| Compound | Space group | Method | Result |
|---|---|---|---|
| Bi2LaO4Se | P4/mmm | r2SCAN | μ_0M 0.079 T; electron spin polarisation at ε_F -96 % |
| NiO12P4 | C2/c | r2SCAN+U | ΔE_hull 122 meV atom⁻¹; ρ 2.92 g/cm3 |